Formula, Space group, Theory, Remark, Energy of mixing from SrPb2O2Cl2 and SrPb2O2Br2 in the C2/m structure [meV/atom]
Sr2Pb4O4BrCl3, "P1, no. 1", HSE06 hybrid DFT, doubtful: it includes the strain energy of another functional's geometry, 1.003